Computed values

1. CaCuZnAl in R3m, (11-20) surface plane, film 4.2 angstroms in thickness: HSE06 calculated bandgap 0.00 eV
2. YScO4 in Cm, (010) surface plane, film 5.3 angstroms in thickness: vdW-DF3-opt1 VBM depth below vacuum 4.18 eV
3. TaW2B4 in Immm: PBEsol ΔHf -0.55 eV atom⁻¹
4. cesium nickel bromide in P6_3/mmc, (11-20) surface plane, film 11.1 angstroms in thickness: HISS largest on-site spin moment 1.694 μ_B
5. SnZnSSe in P3m1, two-dimensional (2D) nanosheet, 1 ML: HSE06 (remark: doubtful) electron affinity χ 3.69 eV
6. RbAgC2 in P4/mmm: HSE06 calculated largest eigenvalue gap in the neighborhood of the Fermi level 3.640 eV, calculated E_gap (HOMO-LUMO) 3.640 eV
7. SnGe13C2 in Cm, neutral v_Ge (site 13 of 13), periodic cell with 48 atoms: r2SCAN (remark: doubtful: a label or description may not fit the structure that was computed) average outward breathing displacement of the defect's nearest neighbours -0.593 Å
8. Ti2Nb in I4/mmm, (001) surface, 8.7 Å film: r2SCAN+SOC WF 3.34 eV
9. Cd2ZnSeTe2 in Cm, Br_Se, 1-in-6 replacement: r2SCAN (remark: doubtful) substitutional energy 1.15 eV
10. Pt3B in P6_322, C_B, 1-in-6 replacement: r2SCAN (remark: doubtful) substitutional energy 2.26 eV
11. BaPd4Ge4 in I4/m, (101) surface plane, film 8.3 angstroms in thickness: PBEsol WF 3.20 eV
12. Ba2ScAuO6 in Fm-3m, S_O, 1-in-24 replacement: HSE06 calculated largest eigenvalue gap in the neighborhood of the Fermi level 2.081 eV, calculated E_gap (HOMO-LUMO) 2.081 eV
13. Sr2TeBr2 in R-3m: r2SCAN+D3(BJ) calculated largest eigenvalue gap in the neighborhood of the Fermi level 3.248 eV, calculated E_gap (HOMO-LUMO) 3.248 eV
14. Te2As2Se in R-3m: rVV10 ΔHf -0.05 eV atom⁻¹
15. MgRh2 in Fd-3m, Ca_Mg, 1-in-8 replacement: r2SCAN a 7.273 Å, mean dopant-site bond length (CN = 16) 3.099 Å, volumetric strain based on volume per atom 1.486 %
16. Li2HgSiSe4 in I-42m, (100) surface plane, film 14.3 angstroms in thickness: LDA electron affinity χ 4.21 eV
17. BaAs2Te2Se6 in P-1, (110) surface plane, film 13.0 angstroms in thickness: PBEsol electron affinity χ 4.13 eV
18. Mg3Zn5S8 in P3m1: r2SCAN a 3.878 Å, lattice parameter c 25.42 Å
19. RhPCl2 in P3m1, two-dimensional (2D) nanosheet, layer count 2: HLE17 (remark: doubtful) electron affinity χ 7.82 eV
20. Cd4FeOTe4 in I-4: r2SCAN largest on-site spin moment 3.376 μ_B
21. TaRh2, (001)-oriented slab, around 12 angstroms thick, outermost rhodium swapped out for iridium: r2SCAN electronic DOS in a window of about ±0.2 eV centered on the Fermi energy 0.481 states/eV per atom
22. platinum in I4/mmm, (110) surface plane, film 11.9 angstroms in thickness: HSE06 electronic DOS in a window of about ±0.2 eV centered on the Fermi energy 0.908 states/eV per atom
23. Mg2Sc2CoPd7Ga4 in C2, intermediate pair configuration: PBEsol electronic DOS in a window of about ±0.4 eV centered on the Fermi energy 0.516 states/eV per atom, spin polarisation near the Fermi level -1.03 %, net magnetic moment of the simulation cell (spin only) 0.382 μ_B, largest on-site spin moment 0.190 μ_B, E(pair) − E(isolated defects) 0.001 eV
24. Zr2Ir3PtSi4 in P-4m2: AM05 electronic DOS in a window of about ±0.4 eV centered on the Fermi energy 0.394 states/eV per atom
25. Mo3NiB3 in Cmcm, C_B (next to 2 B), 1-in-18 replacement: PBEsol electronic DOS in a window of about ±0.4 eV centered on the Fermi energy 0.390 states/eV per atom
26. H2P2ZrO6, N_O in a sheet, 1-in-18 replacement: HISS (remark: doubtful) calculated largest eigenvalue gap in the neighborhood of the Fermi level 3.832 eV
27. Hf2Ni2Si3 in P2_1/m, Ge_Si (3-fold site), 1-in-12 replacement: r2SCAN electronic DOS in a window of about ±0.4 eV centered on the Fermi energy 0.386 states/eV per atom
28. TiWNi2Si2 in P2_1/m, (010) surface plane, film 7.2 angstroms in thickness: HSE06 (remark: doubtful: it includes the strain energy of another functional's geometry) γ_surf 2.82 J m-2
29. FeCo3Ni3 in R3m: MACE-MPA-0 (machine-learned potential) ΔHf 0.02 eV atom⁻¹
30. Ba2AgZn3Sn4 in P-4m2, neutral Ba_i, periodic cell with 30 atoms: HSE06 electronic DOS in a window of about ±0.4 eV centered on the Fermi energy 0.259 states/eV per atom
31. Sr2Zn3InAl4 in P-4m2, neutral v_Zn (4-fold site), periodic cell with 30 atoms: HSE06 electronic DOS in a window of about ±0.4 eV centered on the Fermi energy 0.298 states/eV per atom
32. Cs2SnCl3Br in I4mm: PBEsol incompressibility 18 GPa